DFT results

r²SCAN+rVV10 gives the etch step (*O)2(*S)SiF + HF(g) + H2O(g) → (*O)2SiF2 + *SH + H2O(g) (HF breaking the Si-S back bond, with H2O as the proton's relay; S in place of one of the site's O neighbours) on α-cristobalite SiO2(101) with 4.9 single silanols per nm² (1.63 nm² cell) a ν_imag(TS) (lower bound) of 288 cm⁻¹.

r²SCAN+rVV10 predicts that the reaction GeH3SiH3(g) → GeH3* + SiH3* (dissociative adsorption) at two bonded surface atoms (bare Si and bare Si) on otherwise H-covered Si(110) (1.25 nm² cell) (remark: so low a frequency is only rough) has a lower bound for the imaginary frequency ν‡ at the saddle point of 127 cm⁻¹.